We ran harmonic transition-state theory on rev-vdW-DF2 on *CH₃OH → *CH₂OH + *H on CO*-precovered Rh(211), 9.4 CO* nm⁻² (1.07 nm² surface supercell) (remark: this method missed its lab check on clean surfaces' barriers; the barrier may be far too high, as the path may not begin at the reactant's lowest pose) and found that its log10(k1/s⁻¹), forward step, T = 200 °C is 4.7, its log10(k1/s⁻¹), forward step, T = 300 °C is 6.2, its log10(k1/s⁻¹), forward step, T = 400 °C is 7.2 and its 300 °C reverse rate constant per site at unit coverages, log10(k/s⁻¹) is 11.7.
We ran harmonic transition-state theory on r2SCAN+rVV10//rev-vdW-DF2 on the reaction MoO2(acac)2* + O* → MoO2(acac)* + CH3C(O)2CHC(CH3)O* on Mo(321) precovered with 7.8 O per nm² (1.67 nm² cell, acac: acetylacetonate) (remark: the same calculation in rev-vdW-DF2 missed its lab check on clean surfaces' barriers; the layer rearranges into a higher form than its reference, and a lower one may exist; only an estimate, as no saddle converged; may be too fast, as any rise to the separated fragments isn't counted) and found that its log10(kf/s⁻¹) at 200 °C, per site at unit coverages is -19.3, its log10(kf/s⁻¹) at 300 °C, per site at unit coverages is -14.1 and its log10(kf/s⁻¹) at 400 °C, per site at unit coverages is -10.5.
We ran harmonic transition-state theory on optB88-vdW//rev-vdW-DF2 on the reaction Al(C2H5)2(acac)* → Al(C2H5)(acac)* + C2H5* on Al/Ru-terminated RuAl(110) (acac: acetylacetonate) (remark: the same calculation in rev-vdW-DF2 missed its lab check on barriers) and found that its log10(k1/s⁻¹), forward step, T = 200 °C is 12.0, its log10(k1/s⁻¹), forward step, T = 300 °C is 12.2, its log10(k1/s⁻¹), forward step, T = 400 °C is 12.2, its 300 °C reverse rate constant per site at unit coverages, log10(k/s⁻¹) is 10.5 and its log10 of the reactive sticking coefficient at 300 °C is 0.0.
We ran harmonic transition-state theory on optB88-vdW//rev-vdW-DF2 on H₂O₂* dissociation to OOH* and H* on the Ir(111) surface at a Cp precoverage of 1.9 nm⁻² (1.61 nm² surface supercell) (remark: the same calculation in rev-vdW-DF2 missed its lab check on clean surfaces' barriers; the layer has a lower arrangement that the search missed) and found that its log10(k1/s⁻¹), forward step, T = 200 °C is 9.8, its log10(k1/s⁻¹), forward step, T = 300 °C is 10.2 and its log10(k1/s⁻¹), forward step, T = 400 °C is 10.6.
We ran harmonic transition-state theory on optB88-vdW//rev-vdW-DF2 on the reaction Ru(C2H5)Cp(CO)2* + O* → Ru(C2H5)(CO)2* + cyclo[CH(O)CHCHCHCH]* on Ru(10-11) (remark: the same calculation in rev-vdW-DF2 missed its lab check on barriers; the saddle is only one stage's, and another may be higher; the barrier may be far too high, as the path may not begin at the reactant's lowest pose; DFT didn't follow the whole path) and found that its log10(kf/s⁻¹) at 200 °C, per site at unit coverages is -1.6, its log10(kf/s⁻¹) at 300 °C, per site at unit coverages is 0.9, its log10(kf/s⁻¹) at 400 °C, per site at unit coverages is 2.7 and its 300 °C reverse rate constant per site at unit coverages, log10(k/s⁻¹) is -1.5.
When bond scission in adsorbed CH₃OH yielding CH₂OH* + H* on the Si/Ti-terminated (131) plane of the C54 polymorph of TiSi₂ (Miller indices for a < b < c) is calculated with harmonic transition-state theory on RPBE//rev-vdW-DF2 (remark: the barrier may be too low, as DFT didn't follow the whole path), the log10(k1/s⁻¹), forward step, T = 200 °C is 0.3, the log10(k1/s⁻¹), forward step, T = 300 °C is 2.3, the log10(k1/s⁻¹), forward step, T = 400 °C is 3.7, the 300 °C reverse rate constant per site at unit coverages, log10(k/s⁻¹) is 7.2 and the log10 of the reactive sticking coefficient at 300 °C is -7.6.
When the reaction Hf(HBr)(NH2)Br2* → Hf(NH2)Br2* + HBr* on Hf/N-terminated HfN(100) is calculated with harmonic transition-state theory on RPBE//rev-vdW-DF2 (remark: a structure isn't fully relaxed; a bond is so stretched that an adsorbate may be little more than its pieces; freeing the products takes more than this barrier; the barrier may be far too high, as the path may not begin at the reactant's lowest pose; only an estimate, as no saddle converged; a reactant or product has no intact minimum), the log10(k1/s⁻¹), forward step, T = 200 °C is 8.9, the log10(k1/s⁻¹), forward step, T = 300 °C is 9.5 and the log10(k1/s⁻¹), forward step, T = 400 °C is 9.9.
We ran harmonic transition-state theory on rev-vdW-DF2 on the elementary step SiH₃N(CH₃)₂* → SiH₂N(CH₃)₂* + H* on the Si termination of CoSi₂(111) at 5.4 nm⁻² Co precoverage (1.12 nm² surface supercell) (remark: this method missed its lab check on clean surfaces' barriers; an adsorbed state may be short-lived; it may split as it lands; no saddle was found on the path; may be too fast, as any rise to the separated fragments isn't counted) and found that its log10(k1/s⁻¹), forward step, T = 200 °C is 13.0, its log10(k1/s⁻¹), forward step, T = 300 °C is 13.1 and its log10(k1/s⁻¹), forward step, T = 400 °C is 13.1.
We ran harmonic transition-state theory on rev-vdW-DF2 on H abstraction from adsorbed BH₂OC(CH₃)(CHC(CH₃)(O)), giving BHOC(CH₃)(CHC(CH₃)(O))* + H*, on Co(0001) (remark: this method missed its lab check on barriers; a lower, chelated state may have been missed) and found that its log10(k1/s⁻¹), forward step, T = 200 °C is 12.3, its log10(k1/s⁻¹), forward step, T = 300 °C is 12.6 and its log10(k1/s⁻¹), forward step, T = 400 °C is 12.8.
We ran harmonic transition-state theory on RPBE//rev-vdW-DF2 on the reaction SiHBr2* → SiHBr* + Br* on Mo/Si-terminated tetragonal MoSi2(110) (remark: the saddle has no imaginary mode on a rigid slab; the saddle is mainly another motion than the bond's breaking) and found that its log10(k1/s⁻¹), forward step, T = 200 °C is 10.2, its log10(k1/s⁻¹), forward step, T = 300 °C is 10.6, its log10(k1/s⁻¹), forward step, T = 400 °C is 11.0 and its 300 °C reverse rate constant per site at unit coverages, log10(k/s⁻¹) is 7.3.
We ran harmonic transition-state theory on rev-vdW-DF2 on the reaction MoO2* → MoO* + O* on Si-terminated Mo3Si(110) precovered with 11.8 O per nm² (1.35 nm² cell) (remark: this method missed its lab check on clean surfaces' barriers; the surface itself rearranges; the layer rearranges into a higher form than its reference, and a lower one may exist; the layer has a lower arrangement that the search missed) and found that its log10(k1/s⁻¹), forward step, T = 200 °C is -1.5, its log10(k1/s⁻¹), forward step, T = 300 °C is 1.0 and its log10(k1/s⁻¹), forward step, T = 400 °C is 2.8.
We ran harmonic transition-state theory on rev-vdW-DF2 on the reaction AlH2(N(CH3)2)* → AlH(N(CH3)2)* + H* on Al-terminated D023-ZrAl3(110) (remark: this method missed its lab check on barriers) and found that its log10(k1/s⁻¹), forward step, T = 200 °C is 11.0, its log10(k1/s⁻¹), forward step, T = 300 °C is 11.4, its log10(k1/s⁻¹), forward step, T = 400 °C is 11.8, its 300 °C reverse rate constant per site at unit coverages, log10(k/s⁻¹) is 11.9 and its log10 of the reactive sticking coefficient at 300 °C is 0.0.
When SiH₃CH₃* dissociating to SiH₂CH₃* + H* on Ni/Si-terminated NiSi(111) at 1.9 acac/nm² (1.54 nm² cell, acac: acetylacetonate) is calculated with harmonic transition-state theory on RPBE//rev-vdW-DF2 (remark: the reactant is unbound in this method, so this means little), the log10(k1/s⁻¹), forward step, T = 200 °C is 8.1, the log10(k1/s⁻¹), forward step, T = 300 °C is 8.8 and the log10(k1/s⁻¹), forward step, T = 400 °C is 9.2.
When the reaction cyclo[C(CHC)CCHCHCH]* → cyclo[CCCHCHCH]* + CHC* on Al-terminated Ni2Al3(10-11) is calculated with harmonic transition-state theory on optB88-vdW//rev-vdW-DF2 (remark: the same calculation in rev-vdW-DF2 missed its lab check on barriers), the log10(k1/s⁻¹), forward step, T = 200 °C is -4.0, the log10(k1/s⁻¹), forward step, T = 300 °C is -1.1, the log10(k1/s⁻¹), forward step, T = 400 °C is 1.0 and the 300 °C reverse rate constant per site at unit coverages, log10(k/s⁻¹) is -1.0.
When the reaction Ni(tmeda)Cl* + AlH(CH3)2Cl* → NiH(tmeda)Cl* + Al(CH3)2Cl* on Al-terminated NiAl(100) (tmeda: tetramethylethylenediamine) is calculated with harmonic transition-state theory on RPBE//rev-vdW-DF2 (remark: a bond is so stretched that an adsorbate may be little more than its pieces; the barrier may be far too high, as the path may not begin at the reactant's lowest pose; no saddle, as the path falls straight to the products), the log10(kf/s⁻¹) at 200 °C, per site at unit coverages is 3.1, the log10(kf/s⁻¹) at 300 °C, per site at unit coverages is 4.6 and the log10(kf/s⁻¹) at 400 °C, per site at unit coverages is 5.7.
We ran harmonic transition-state theory on optB88-vdW//rev-vdW-DF2 on the reaction SiCl4* → SiCl3* + Cl* on Si-terminated IrSi(011) (axes b < a < c) precovered with 7.6 Cl per nm² (1.57 nm² cell) (remark: the same calculation in rev-vdW-DF2 missed its lab check on clean surfaces' barriers; the barrier may be too high, as the path starts above the reactants' lowest state; the layer rearranges into a higher form than its reference, and a lower one may exist; may be too fast, as any rise to the separated fragments isn't counted) and found that its log10(k1/s⁻¹), forward step, T = 200 °C is -15.7, its log10(k1/s⁻¹), forward step, T = 300 °C is -10.9, its log10(k1/s⁻¹), forward step, T = 400 °C is -7.5 and its log10(reaction probability per collision from the gas) at 300 °C, site blocking by the layer ignored is -22.8.
We ran harmonic transition-state theory on rev-vdW-DF2 on the reaction AlH3(N(CH3)3)* → AlH2(N(CH3)3)* + H* on Al/Cu-terminated θ-CuAl2(101) (remark: this method missed its lab check on barriers; a bond is so stretched that an adsorbate may be little more than its pieces; the path may not begin at the reactant's pose; it probably has a faster way to split) and found that its log10(k1/s⁻¹), forward step, T = 200 °C is 11.0, its log10(k1/s⁻¹), forward step, T = 300 °C is 11.4 and its log10(k1/s⁻¹), forward step, T = 400 °C is 11.6.
We ran harmonic transition-state theory on optB88-vdW//rev-vdW-DF2 on dissociation of adsorbed cyclo[C(CH₂O)CHCHCHCH] into cyclo[C(CHO)CHCHCHCH]* and H* on Pt(111) (remark: the same calculation in rev-vdW-DF2 missed its lab check on barriers) and found that its log10(k1/s⁻¹), forward step, T = 200 °C is 10.5, its log10(k1/s⁻¹), forward step, T = 300 °C is 11.0, its log10(k1/s⁻¹), forward step, T = 400 °C is 11.3 and its 300 °C reverse rate constant per site at unit coverages, log10(k/s⁻¹) is 6.0.